With TASK, we obtain for a silicon vacancy near the interface between SiO2 and Si0.75Ge0.25(110) strained to the Si lattice (8.7 Å into the Si0.75Ge0.25 from interface 1, at a site bonded to 3 Ge + 1 Si) (remark: one site in one model; one charge is only metastable; not converged with the cell's size; the same calculation in HSE06 missed its lab check) a +2/+1 CTL relative to the Si0.75Ge0.25 VBM of -0.55 eV and a +1/0 CTL relative to the Si0.75Ge0.25 VBM of -0.35 eV.
With r²SCAN, we obtain for N on Si's site near the interface of pseudomorphic Si0.75Ge0.25 on Si(001) (2.4 Å into the Si from interface 1, at a site bonded to 4 Si) (remark: one site in one model; the same calculation in HSE06 missed its lab check) a 0/-1 CTL relative to the Si0.75Ge0.25 VBM of 0.40 eV.